Computed values

Calculations on the (100) surface plane of HfO$_2$ [P4$_2$/nmc] (5.3 Å thick film) with PBE0@PBE yield a theoretical band gap of 4.93 eV. As measured, bulk HfO2 (amorphous) has a band gap of 5.7 eV (electron energy loss spectroscopy).

Calculations on the (110) surface plane of ordered Ba$_{0.1}$Sr$_{0.1}$Ca$_{0.8}$ [P4/m] (6.2 Å thick film) with LDA (remark: doubtful) yield a DOS within ~0.2 eV of E$_F$ of 0.807 states/eV per atom.

With PW91, we obtain for the (010) surface plane of ordered W$_{0.5}$Mo$_{0.5}$ [Cmmm] (6.7 Å thick film) a work function Φ of 4.80 eV.

With MACE-MPA-0+D3(BJ) (machine-learned potential), we obtain for ordered Hf$_{1.5}$Zr$_{1.5}$SiO$_8$ [F222] a transverse sound velocity v$_t$ of the polycrystalline aggregate of 3.494 km/s and a Debye temperature Θ$_D$ from the average sound velocity of 530.7 K.

Calculations on ZnHg$_2$SSe$_2$ [Cm] with GGA-PBE yield a cell volume per atom of 26.9 Å^3/atom.

With rigid-ion Morse (force field), we obtain for ordered Li$_2$Zr$_{0.5}$Ti$_{0.5}$O$_3$ [C2] a highest phonon frequency at q = 0 for the cell used in the calculation of 841.7 cm^-1 and a ΔH$_{mix}$ relative to Li$_2$ZrO$_3$ (C2/c) and Li$_2$TiO$_3$ (C2/c) of -0.996 meV per atom.

Calculations on a two-dimensional crystal of BiScSn$_2$Sb$_2$Te$_8$ with GGA-PBEsol (remark: doubtful) yield an electron affinity χ of 4.49 eV.

Calculations on the (110) surface of InBi [F-43m] (11.9 Å film) with GGA-PBEsol (remark: doubtful: the gap is so narrow that the bands may be crossed or inverted) yield a theoretical lowest direct bandgap of 0.026 eV.

With r²SCAN, we obtain for ordered Sc$_{0.125}$In$_{0.125}$Al$_{0.75}$N [Cm] an orientationally averaged effective hole mass (harmonic average) of 2.179 m0 and a ΔH$_{mix}$ relative to InAl$_3$N$_4$ (P3m1) and ScAl$_3$N$_4$ (P3m1) of -7.339 meV per atom.

Calculations on a (110) thin film of Ga$_2$NbSc (about 8 Å thick, with titanium in place of the outermost niobium) with GGA-PBEsol yield a DOS within ~0.2 eV of E$_F$ of 0.932 states/eV per atom.

With LDA, we obtain for the (110) surface plane of CaBrCl [P2/m] (10.6 Å thick film) an ionization potential of 6.84 eV.

Calculations on a two-dimensional crystal of BP [P6$_3$/mmc] (2L) with r²SCAN+rVV10 yield an electron affinity χ of 4.71 eV.